formula & space group & method & remark & ΔE$_{mix}$ vs. Immm K$_2$PtSe$_2$ and Immm K$_2$PtS$_2$ [meV per atom] \\
\hline
monoclinic K$_4$Pt$_2$SeS$_3$ & C2 & HISS & doubtful: it includes the strain energy of another functional's geometry & 5.064 \\